1. C2CuN2Se2 (C2/m): r2SCAN+D3(BJ) total magnetic moment per atom 0.11 μB per atom